Formula, Space group, Theory, RI (long-wavelength limit), High-frequency dielectric constant, Index of refraction at 589 nm, Birefringence Δn at long wavelengths, Δn(589 nm), Optical absorption edge at 1 μm⁻¹ (direct transitions only) [eV]
YCuMgTe3, "P2_1/m, no. 11", r2SCAN+rVV10 shifted to the HSE06 gap, 3.08, 9.49, 3.52, 0.274, 0.131, 1.13